Task: estimate the r²SCAN result for a silicon dangling bond back-bonded to three silicon atoms near the interface of HfO<sub>2</sub> with Si(001) (0.7 Å into the Si from interface 2, the lower (001) face of Si against HfO2, total charge 0, reaction: Si• + H2O → Si-OH + H) (remark: one path at one site in one model; the released atom ends up bonded, not free; an end point may not be fully relaxed; more than one step, with one saddle converged; the path dips below its end; only H's modes are counted, with one too many at the saddle; not checked against measurements).
Answer: zero-point correction to the forward barrier (with hydrogen) -0.010 eV, zero-point correction to the forward barrier (with deuterium) -0.007 eV, zero-point correction to the reverse barrier (with hydrogen) 0.149 eV, zero-point correction to the reverse barrier (with deuterium) 0.105 eV, zero-point correction to the reaction energy (with hydrogen) -0.159 eV and zero-point correction to the reaction energy (with deuterium) -0.112 eV

Task: estimate the r²SCAN result for an N dangling bond (backed by three Ga) near the interface of SiO2 on the polar faces of GaN (0.8 Å into the GaN from interface 2, the N face, (000-1), of GaN against SiO2, total charge 0, reaction: N• + H2 → N-H + H) (remark: one path at one site in one model; a higher saddle may be missing; only H's modes are counted; not checked against measurements).
Answer: zero-point correction to the forward barrier (with hydrogen) 0.062 eV, zero-point correction to the forward barrier (with deuterium) 0.044 eV, zero-point correction to the reverse barrier (with hydrogen) 0.035 eV, zero-point correction to the reverse barrier (with deuterium) 0.024 eV, zero-point correction to the reaction energy (with hydrogen) 0.027 eV and zero-point correction to the reaction energy (with deuterium) 0.019 eV

Q: What does r²SCAN give for an In dangling bond (backed by two P and one O) near the interface of Al2O3 on In-terminated InP(001) (0.4 Å into the InP from interface 2, the lower cation-terminated (001) face of InP against Al2O3, total charge 0, reaction: In• + H2 → In-H + H) (remark: one path at one site in one model; the released atom ends up bonded, not free; may include a change elsewhere in the stack; the end was held apart, and is no minimum; a doubtful saddle; no saddle lies above both ends; only H's modes are counted; not checked against measurements)?
A: The zero-point correction to the forward barrier (with hydrogen) is -0.077 eV, the zero-point correction to the forward barrier (with deuterium) is -0.054 eV, the zero-point correction to the reverse barrier (with hydrogen) is 0.000 eV, the zero-point correction to the reverse barrier (with deuterium) is 0.000 eV, the zero-point correction to the reaction energy (with hydrogen) is -0.077 eV and the zero-point correction to the reaction energy (with deuterium) is -0.054 eV.

Q: What does r²SCAN give for an N dangling bond (backed by three Ga) near the interface of Si<sub>3</sub>N<sub>4</sub> on the polar faces of GaN (0.8 Å into the GaN from interface 2, the N face, (000-1), of GaN against Si3N4, total charge +1, reaction: N-H + H on an anion → bare N + H2) (remark: one path at one site in one model; only H's modes are counted; not checked against measurements)?
A: The zero-point correction to the forward barrier (with hydrogen) is -0.326 eV, the zero-point correction to the forward barrier (with deuterium) is -0.230 eV, the zero-point correction to the reverse barrier (with hydrogen) is -0.091 eV, the zero-point correction to the reverse barrier (with deuterium) is -0.064 eV, the zero-point correction to the reaction energy (with hydrogen) is -0.235 eV and the zero-point correction to the reaction energy (with deuterium) is -0.166 eV.

Q: What does r²SCAN give for a silicon dangling bond back-bonded to three oxygen atoms near the interface of SiO<sub>2</sub> with Si(001) (3.1 Å into the amorphous SiO2 from interface 1, total charge +1, reaction: Si-H + H on an anion → bare Si + H2) (remark: one path at one site in one model; the H2 is bound to the site; only H's modes are counted; the same calculation in HSE06 missed its lab check)?
A: The zero-point correction to the forward barrier (with hydrogen) is -0.151 eV, the zero-point correction to the forward barrier (with deuterium) is -0.107 eV, the zero-point correction to the reverse barrier (with hydrogen) is -0.018 eV, the zero-point correction to the reverse barrier (with deuterium) is -0.013 eV, the zero-point correction to the reaction energy (with hydrogen) is -0.133 eV and the zero-point correction to the reaction energy (with deuterium) is -0.094 eV.

Task: estimate the r²SCAN result for N vacancy close to the Si(001)/Si<sub>3</sub>N<sub>4</sub> interface (0.1 Å into the Si from interface 1, total charge +1, reaction: among the atoms of the N vacancy + H2, a step that breaks H-H and forms Si-H and Si-H) (remark: one path at one site in one model; a more direct path may be much lower; only H's modes are counted; not checked against measurements).
Answer: zero-point correction to the forward barrier (with hydrogen) -0.035 eV, zero-point correction to the forward barrier (with deuterium) -0.025 eV, zero-point correction to the reverse barrier (with hydrogen) -0.065 eV, zero-point correction to the reverse barrier (with deuterium) -0.046 eV, zero-point correction to the reaction energy (with hydrogen) 0.031 eV and zero-point correction to the reaction energy (with deuterium) 0.022 eV

Task: estimate the r²SCAN result for an N dangling bond (backed by three Ga) near the interface of Si3N4 on the polar faces of Al0.25Ga0.75N (0.9 Å into the Al0.25Ga0.75N from interface 2, the N face, (000-1), of Al0.25Ga0.75N against Si3N4, total charge 0, reaction: N• + H2 → N-H + H) (remark: one path at one site in one model; the released atom ends up bonded, not free; the start is hardly a minimum; only H's modes are counted; not checked against measurements).
Answer: zero-point correction to the forward barrier (with hydrogen) -0.042 eV, zero-point correction to the forward barrier (with deuterium) -0.029 eV, zero-point correction to the reverse barrier (with hydrogen) -0.141 eV, zero-point correction to the reverse barrier (with deuterium) -0.100 eV, zero-point correction to the reaction energy (with hydrogen) 0.099 eV and zero-point correction to the reaction energy (with deuterium) 0.070 eV

Q: What does r²SCAN give for O vacancy near the amorphous HfO<sub>2</sub>/amorphous In<sub>3</sub>GaZn<sub>2</sub>O<sub>8</sub> interface (0.5 Å into the amorphous In3GaZn2O8 from interface 1, total charge +2, reaction: H in the O vacancy + H on a nearby anion → the vacancy + H2) (remark: one path at one site in one model; the reactants have a lower arrangement; only H's modes are counted, with one too many at the saddle; not checked against measurements)?
A: The zero-point correction to the forward barrier (with hydrogen) is -0.115 eV, the zero-point correction to the forward barrier (with deuterium) is -0.081 eV, the zero-point correction to the reverse barrier (with hydrogen) is -0.021 eV, the zero-point correction to the reverse barrier (with deuterium) is -0.015 eV, the zero-point correction to the reaction energy (with hydrogen) is -0.094 eV and the zero-point correction to the reaction energy (with deuterium) is -0.067 eV.

Q: What does r²SCAN give for a Si dangling bond with mixed back-bonding (two C, one N) near nitrided-SiO₂-covered 4H-SiC(112̄0) (0.6 Å into the 4H-SiC from interface 1, total charge -1, reaction: Si-H + H in a bond of the channel → bare Si + H2) (remark: one path at one site in one model; more than one step, with one saddle converged; only H's modes are counted, with one too many at the saddle; the same calculation in HSE06 missed its lab check)?
A: The zero-point correction to the forward barrier (with hydrogen) is -0.019 eV, the zero-point correction to the forward barrier (with deuterium) is -0.014 eV, the zero-point correction to the reverse barrier (with hydrogen) is 0.075 eV, the zero-point correction to the reverse barrier (with deuterium) is 0.053 eV, the zero-point correction to the reaction energy (with hydrogen) is -0.095 eV and the zero-point correction to the reaction energy (with deuterium) is -0.067 eV.

Q: What does r²SCAN give for a Si dangling bond (backed by two N and one O) near the interface of Si2N2O on Si(001) (3.5 Å into the amorphous Si2N2O from interface 1, total charge +1, reaction: among the atoms of Si-H + H on an anion, a step that breaks O-H and forms H-H) (remark: one path at one site in one model; a more direct path may be much lower; the H2 is bound to the site; the end was held apart, and is no minimum; a doubtful saddle; no saddle lies above both ends; only H's modes are counted; not checked against measurements)?
A: The zero-point correction to the forward barrier (with hydrogen) is -0.099 eV, the zero-point correction to the forward barrier (with deuterium) is -0.070 eV, the zero-point correction to the reverse barrier (with hydrogen) is 0.000 eV, the zero-point correction to the reverse barrier (with deuterium) is 0.000 eV, the zero-point correction to the reaction energy (with hydrogen) is -0.099 eV and the zero-point correction to the reaction energy (with deuterium) is -0.070 eV.

Q: What does r²SCAN give for an O vacancy near the interface of amorphous HfO2 on amorphous InGaZnO4 (2.6 Å into the amorphous InGaZnO4 from interface 2, total charge +2, reaction: H in the O vacancy + H on a nearby anion → the vacancy + H2) (remark: one path at one site in one model; the end was held apart, and is no minimum; the H2 is bound to the site; a doubtful saddle; no saddle lies above both ends; only H's modes are counted; not checked against measurements)?
A: The zero-point correction to the forward barrier (with hydrogen) is -0.086 eV, the zero-point correction to the forward barrier (with deuterium) is -0.061 eV, the zero-point correction to the reverse barrier (with hydrogen) is 0.000 eV, the zero-point correction to the reverse barrier (with deuterium) is 0.000 eV, the zero-point correction to the reaction energy (with hydrogen) is -0.086 eV and the zero-point correction to the reaction energy (with deuterium) is -0.061 eV.

Task: estimate the r²SCAN result for O vacancy near the amorphous Al<sub>2</sub>O<sub>3</sub>/amorphous InGaZnO<sub>4</sub> interface (5.1 Å into the amorphous Al2O3 from interface 1, total charge 0, reaction: the O vacancy + H2 → 2 H on its cations) (remark: one path at one site in one model; only H's modes are counted, with one too many at the saddle; not checked against measurements).
Answer: zero-point correction to the forward barrier (with hydrogen) -0.121 eV, zero-point correction to the forward barrier (with deuterium) -0.086 eV, zero-point correction to the reverse barrier (with hydrogen) -0.192 eV, zero-point correction to the reverse barrier (with deuterium) -0.136 eV, zero-point correction to the reaction energy (with hydrogen) 0.071 eV and zero-point correction to the reaction energy (with deuterium) 0.050 eV

Q: What does r²SCAN give for a Si dangling bond (backed by three O) near the interface of SiO2 on Si0.75Ge0.25(110) strained to Si (4.3 Å into the amorphous SiO2 from interface 2, total charge 0, reaction: Si• + H2 → Si-H + H) (remark: one path at one site in one model; the reactants have a lower arrangement; the products have a lower arrangement; only H's modes are counted; the same calculation in HSE06 missed its lab check)?
A: The zero-point correction to the forward barrier (with hydrogen) is -0.134 eV, the zero-point correction to the forward barrier (with deuterium) is -0.095 eV, the zero-point correction to the reverse barrier (with hydrogen) is -0.065 eV, the zero-point correction to the reverse barrier (with deuterium) is -0.046 eV, the zero-point correction to the reaction energy (with hydrogen) is -0.069 eV and the zero-point correction to the reaction energy (with deuterium) is -0.049 eV.

Q: What does r²SCAN give for an O vacancy near the interface of amorphous SiO2 on amorphous InGaZnO4 (model 2) (1.8 Å into the amorphous SiO2 from interface 2, total charge 0, reaction: the O vacancy + H2 → 2 H on its cations) (remark: one path at one site in one model; only H's modes are counted; not checked against measurements)?
A: The zero-point correction to the forward barrier (with hydrogen) is 0.006 eV, the zero-point correction to the forward barrier (with deuterium) is 0.004 eV, the zero-point correction to the reverse barrier (with hydrogen) is -0.088 eV, the zero-point correction to the reverse barrier (with deuterium) is -0.062 eV, the zero-point correction to the reaction energy (with hydrogen) is 0.094 eV and the zero-point correction to the reaction energy (with deuterium) is 0.066 eV.

Task: estimate the r²SCAN result for an O vacancy near the interface of amorphous HfO2 on amorphous Al2O3 (1.9 Å into the amorphous HfO2 from interface 1, total charge +2, reaction: H in the O vacancy + H on a nearby anion → the vacancy + H2) (remark: one path at one site in one model; the reactants have a lower arrangement; only H's modes are counted; not checked against measurements).
Answer: zero-point correction to the forward barrier (with hydrogen) -0.125 eV, zero-point correction to the forward barrier (with deuterium) -0.089 eV, zero-point correction to the reverse barrier (with hydrogen) -0.049 eV, zero-point correction to the reverse barrier (with deuterium) -0.035 eV, zero-point correction to the reaction energy (with hydrogen) -0.076 eV and zero-point correction to the reaction energy (with deuterium) -0.054 eV

Task: estimate the r²SCAN result for a Si dangling bond with two Ge back bonds and one Si back bond near the interface between a HfO<sub>2</sub>/SiO<sub>2</sub> stack and Si<sub>0.75</sub>Ge<sub>0.25</sub>(001) strained to the Si lattice constant (0.6 Å into the Si0.75Ge0.25 from interface 4, the lower (001) face of Si0.75Ge0.25 against SiO2, total charge 0, reaction: Si-H → bare Si + H on a nearby anion) (remark: one path at one site in one model; the products have a lower arrangement; only H's modes are counted; the same calculation in HSE06 missed its lab check).
Answer: zero-point correction to the forward barrier (with hydrogen) 0.064 eV, zero-point correction to the forward barrier (with deuterium) 0.045 eV, zero-point correction to the reverse barrier (with hydrogen) -0.027 eV, zero-point correction to the reverse barrier (with deuterium) -0.019 eV, zero-point correction to the reaction energy (with hydrogen) 0.091 eV and zero-point correction to the reaction energy (with deuterium) 0.064 eV

Q: What does r²SCAN give for a Si dangling bond (backed by two N and one O) near the interface of Si4O5N2 on Si(001) (1.9 Å into the amorphous Si4O5N2 from interface 1, total charge 0, reaction: Si• + H2O → Si-OH + H) (remark: one path at one site in one model; an end point may not be fully relaxed; more than one step, with one saddle converged; the path dips below its start; only H's modes are counted; not checked against measurements)?
A: The zero-point correction to the forward barrier (with hydrogen) is -0.255 eV, the zero-point correction to the forward barrier (with deuterium) is -0.180 eV, the zero-point correction to the reverse barrier (with hydrogen) is 0.034 eV, the zero-point correction to the reverse barrier (with deuterium) is 0.024 eV, the zero-point correction to the reaction energy (with hydrogen) is -0.289 eV and the zero-point correction to the reaction energy (with deuterium) is -0.204 eV.

Q: What does r²SCAN give for a regular O atom near the interface of amorphous Al2O3 on β-Ga2O3(-201) (2.6 Å into the amorphous Al2O3 from interface 2, total charge +1, reaction: O-H → H on another O, sought towards the channel's middle) (remark: one path at one site in one model; the products have a lower arrangement; only H's modes are counted, with one too many at the saddle; not checked against measurements)?
A: The zero-point correction to the forward barrier (with hydrogen) is -0.032 eV, the zero-point correction to the forward barrier (with deuterium) is -0.022 eV, the zero-point correction to the reverse barrier (with hydrogen) is -0.033 eV, the zero-point correction to the reverse barrier (with deuterium) is -0.023 eV, the zero-point correction to the reaction energy (with hydrogen) is 0.001 eV and the zero-point correction to the reaction energy (with deuterium) is 0.001 eV.

Task: estimate the r²SCAN result for near-interface trivalent silicon (two Si back bonds, one O back bond), HfO<sub>2</sub>/SiO<sub>2</sub> bilayer on Si(001) (0.6 Å into the Si from interface 1, the upper (001) face of Si against SiO2, total charge 0, reaction: Si-H + H′2 → Si-H′ + HH′) (remark: one path at one site in one model; more than one step, with one saddle converged; only H's modes are counted; the same calculation in HSE06 missed its lab check).
Answer: zero-point correction to the forward barrier (with hydrogen) -0.043 eV, zero-point correction to the forward barrier (with deuterium) -0.031 eV, zero-point correction to the reverse barrier (with hydrogen) 0.012 eV, zero-point correction to the reverse barrier (with deuterium) 0.008 eV, zero-point correction to the reaction energy (with hydrogen) -0.055 eV and zero-point correction to the reaction energy (with deuterium) -0.039 eV

Q: What does r²SCAN give for an O vacancy near the interface of Al2O3 on Ga-terminated GaAs(001) (5.8 Å into the amorphous Al2O3 from interface 1, the upper cation-terminated (001) face of GaAs against Al2O3, total charge +1, reaction: H in the O vacancy → the vacancy + H on a nearby anion) (remark: one path at one site in one model; an end point may not be fully relaxed; only H's modes are counted; not checked against measurements)?
A: The zero-point correction to the forward barrier (with hydrogen) is -0.046 eV, the zero-point correction to the forward barrier (with deuterium) is -0.033 eV, the zero-point correction to the reverse barrier (with hydrogen) is -0.166 eV, the zero-point correction to the reverse barrier (with deuterium) is -0.118 eV, the zero-point correction to the reaction energy (with hydrogen) is 0.120 eV and the zero-point correction to the reaction energy (with deuterium) is 0.085 eV.

Q: What does r²SCAN give for O vacancy near the amorphous La<sub>2</sub>O<sub>3</sub>/amorphous SiO<sub>2</sub> interface (1.8 Å into the amorphous La2O3 from interface 1, total charge 0, reaction: the O vacancy + H2 → 2 H on its cations) (remark: one path at one site in one model; the products have a lower arrangement; a lower spin state wasn't relaxed; only H's modes are counted, with one too many at the saddle; not checked against measurements)?
A: The zero-point correction to the forward barrier (with hydrogen) is -0.021 eV, the zero-point correction to the forward barrier (with deuterium) is -0.015 eV, the zero-point correction to the reverse barrier (with hydrogen) is 0.098 eV, the zero-point correction to the reverse barrier (with deuterium) is 0.070 eV, the zero-point correction to the reaction energy (with hydrogen) is -0.120 eV and the zero-point correction to the reaction energy (with deuterium) is -0.085 eV.

Q: What does r²SCAN give for Ge dangling-bond defect of the Ge_2O≡Ge type near the interface of SiO<sub>2</sub> on Ge(001) (0.6 Å into the Ge from interface 1, total charge +1, reaction: Ge-H + H on an anion → bare Ge + H2) (remark: one path at one site in one model; a route with other bond changes is lower; only H's modes are counted, with one too many at the saddle; not checked against measurements)?
A: The zero-point correction to the forward barrier (with hydrogen) is -0.100 eV, the zero-point correction to the forward barrier (with deuterium) is -0.071 eV, the zero-point correction to the reverse barrier (with hydrogen) is -0.010 eV, the zero-point correction to the reverse barrier (with deuterium) is -0.007 eV, the zero-point correction to the reaction energy (with hydrogen) is -0.090 eV and the zero-point correction to the reaction energy (with deuterium) is -0.063 eV.

Task: estimate the r2SCAN+rVV10 result for an O vacancy near the interface of amorphous SiO<sub>2</sub> on one-layer MoS<sub>2</sub> (2.5 Å into the amorphous SiO2 from interface 1, total charge 0, reaction: Si-Si + H2 → Si-H + H-Si) (remark: one path at one site in one model; only H's modes are counted; not checked against measurements).
Answer: zero-point correction to the forward barrier (with hydrogen) 0.067 eV, zero-point correction to the forward barrier (with deuterium) 0.047 eV, zero-point correction to the reverse barrier (with hydrogen) -0.081 eV, zero-point correction to the reverse barrier (with deuterium) -0.058 eV, zero-point correction to the reaction energy (with hydrogen) 0.148 eV and zero-point correction to the reaction energy (with deuterium) 0.105 eV

Task: estimate the r²SCAN result for an O vacancy near the interface of monoclinic HfO2(001) on amorphous SiO2 (0.8 Å into the monoclinic HfO2 from interface 2, total charge +1, reaction: H in the O vacancy → the vacancy + H on a nearby anion) (remark: one path at one site in one model; only H's modes are counted; not checked against measurements).
Answer: zero-point correction to the forward barrier (with hydrogen) -0.060 eV, zero-point correction to the forward barrier (with deuterium) -0.042 eV, zero-point correction to the reverse barrier (with hydrogen) -0.168 eV, zero-point correction to the reverse barrier (with deuterium) -0.119 eV, zero-point correction to the reaction energy (with hydrogen) 0.108 eV and zero-point correction to the reaction energy (with deuterium) 0.076 eV

Q: What does r²SCAN give for a regular In-O bond near the interface of amorphous Al2O3 on amorphous InGaZn4O7 (2.0 Å into the amorphous InGaZn4O7 from interface 2, total charge 0, reaction: In-O + H2O → In-OH + H-O) (remark: one path at one site in one model; more than one step, with one saddle converged; only H's modes are counted, with one too many at the saddle; not checked against measurements)?
A: The zero-point correction to the forward barrier (with hydrogen) is -0.009 eV, the zero-point correction to the forward barrier (with deuterium) is -0.006 eV, the zero-point correction to the reverse barrier (with hydrogen) is -0.019 eV, the zero-point correction to the reverse barrier (with deuterium) is -0.013 eV, the zero-point correction to the reaction energy (with hydrogen) is 0.010 eV and the zero-point correction to the reaction energy (with deuterium) is 0.007 eV.

Task: estimate the r²SCAN result for O vacancy near the amorphous HfO<sub>2</sub>/amorphous In<sub>2</sub>O<sub>3</sub> interface (0.5 Å into the amorphous In2O3 from interface 2, total charge +1, reaction: H in the O vacancy → the vacancy + H on a nearby anion) (remark: one path at one site in one model; the products have a lower arrangement; only H's modes are counted; not checked against measurements).
Answer: zero-point correction to the forward barrier (with hydrogen) -0.057 eV, zero-point correction to the forward barrier (with deuterium) -0.040 eV, zero-point correction to the reverse barrier (with hydrogen) -0.180 eV, zero-point correction to the reverse barrier (with deuterium) -0.128 eV, zero-point correction to the reaction energy (with hydrogen) 0.123 eV and zero-point correction to the reaction energy (with deuterium) 0.087 eV

Task: estimate the r²SCAN result for an O vacancy near an interface of the Hf<sub>0.5</sub>Zr<sub>0.5</sub>O<sub>2</sub>/SiO<sub>2</sub>/Si(001) stack (0.1 Å into the amorphous Hf0.5Zr0.5O2 from interface 2, the first interface of SiO2 with Hf0.5Zr0.5O2, total charge 0, reaction: the O vacancy + H2 → 2 H on its cations) (remark: one path at one site in one model; only H's modes are counted; not checked against measurements).
Answer: zero-point correction to the forward barrier (with hydrogen) -0.061 eV, zero-point correction to the forward barrier (with deuterium) -0.043 eV, zero-point correction to the reverse barrier (with hydrogen) -0.057 eV, zero-point correction to the reverse barrier (with deuterium) -0.040 eV, zero-point correction to the reaction energy (with hydrogen) -0.004 eV and zero-point correction to the reaction energy (with deuterium) -0.003 eV

Task: estimate the r²SCAN result for a regular Ge-O bond near the interface of GeO2 on Ge(001) (1.4 Å into the amorphous GeO2 from interface 1, total charge 0, reaction: Ge-O + HF → Ge-F + H-O) (remark: one path at one site in one model; may include a change elsewhere in the stack; the bonds that change differ from those named; more than one step, with one saddle converged; the reactants have a lower arrangement; only H's modes are counted, with one too many at the saddle; not checked against measurements).
Answer: zero-point correction to the forward barrier (with hydrogen) 0.006 eV, zero-point correction to the forward barrier (with deuterium) 0.004 eV, zero-point correction to the reverse barrier (with hydrogen) -0.014 eV, zero-point correction to the reverse barrier (with deuterium) -0.010 eV, zero-point correction to the reaction energy (with hydrogen) 0.021 eV and zero-point correction to the reaction energy (with deuterium) 0.015 eV

Task: estimate the r²SCAN result for a regular Al-O bond near the interface of Al2O3 on Ge(001) (0.9 Å into the amorphous Al2O3 from interface 1, the upper (001) face of Ge against Al2O3, total charge 0, reaction: Al-O + H2 → Al-H + H-O) (remark: one path at one site in one model; the end is hardly a minimum; only H's modes are counted, with one too many at the saddle; not checked against measurements).
Answer: zero-point correction to the forward barrier (with hydrogen) 0.068 eV, zero-point correction to the forward barrier (with deuterium) 0.048 eV, zero-point correction to the reverse barrier (with hydrogen) -0.072 eV, zero-point correction to the reverse barrier (with deuterium) -0.051 eV, zero-point correction to the reaction energy (with hydrogen) 0.140 eV and zero-point correction to the reaction energy (with deuterium) 0.099 eV

Q: What does r²SCAN give for regular network O atom close to the interface of amorphous Al<sub>2</sub>O<sub>3</sub> on amorphous In<sub>3</sub>GaZn<sub>2</sub>O<sub>8</sub> (4.2 Å into the amorphous In3GaZn2O8 from interface 2, total charge +1, reaction: O-H → H on another O, sought towards the channel's middle) (remark: one path at one site in one model; the products have a lower arrangement; only H's modes are counted; not checked against measurements)?
A: The zero-point correction to the forward barrier (with hydrogen) is -0.133 eV, the zero-point correction to the forward barrier (with deuterium) is -0.094 eV, the zero-point correction to the reverse barrier (with hydrogen) is -0.138 eV, the zero-point correction to the reverse barrier (with deuterium) is -0.097 eV, the zero-point correction to the reaction energy (with hydrogen) is 0.005 eV and the zero-point correction to the reaction energy (with deuterium) is 0.004 eV.

Task: estimate the r²SCAN result for non-defect Ga-O bond near the interface of a-InGa<sub>3</sub>Zn<sub>2</sub>O<sub>8</sub> covered by a-HfO<sub>2</sub> (1.6 Å into the amorphous InGa3Zn2O8 from interface 2, total charge 0, reaction: Ga-O + H2O → Ga-OH + H-O) (remark: one path at one site in one model; only H's modes are counted, with one too many at the saddle; not checked against measurements).
Answer: zero-point correction to the forward barrier (with hydrogen) 0.010 eV, zero-point correction to the forward barrier (with deuterium) 0.007 eV, zero-point correction to the reverse barrier (with hydrogen) 0.047 eV, zero-point correction to the reverse barrier (with deuterium) 0.033 eV, zero-point correction to the reaction energy (with hydrogen) -0.037 eV and zero-point correction to the reaction energy (with deuterium) -0.026 eV

Q: What does r²SCAN give for an O monovacancy close to the am-SiO<sub>2</sub>/beta-Ga<sub>2</sub>O<sub>3</sub>(-201) heterointerface (1.0 Å into the β-Ga2O3 from interface 1, total charge 0, reaction: the O vacancy + H2 → 2 H on its cations) (remark: one path at one site in one model; more than one step, with one saddle converged; a lower spin state wasn't relaxed; only H's modes are counted, with one too many at the saddle; not checked against measurements)?
A: The zero-point correction to the forward barrier (with hydrogen) is -0.003 eV, the zero-point correction to the forward barrier (with deuterium) is -0.002 eV, the zero-point correction to the reverse barrier (with hydrogen) is -0.058 eV, the zero-point correction to the reverse barrier (with deuterium) is -0.041 eV, the zero-point correction to the reaction energy (with hydrogen) is 0.055 eV and the zero-point correction to the reaction energy (with deuterium) is 0.039 eV.